compound & space group & method & remark & top zone-centre optical mode [cm⁻¹] \\
\hline
CrScLa2S6 & P2_1/c & r²SCAN & without LO-TO splitting & 359 \\